missing oxygen atom near the interface of o-Hf₀.₅Zr₀.₅O₂(100) on a-SiO₂, site bonded to 1 Hf and 1 Zr, 0.4 Å on the orthorhombic Hf₀.₅Zr₀.₅O₂ side of interface 2; TASK (remark: one site in one model; shallow levels aren't counted); equilibrium defect charge state for E_F at the orthorhombic Hf₀.₅Zr₀.₅O₂ VBM 2 e; q_stable at E_F = E_CBM of orthorhombic Hf₀.₅Zr₀.₅O₂ 0.00 e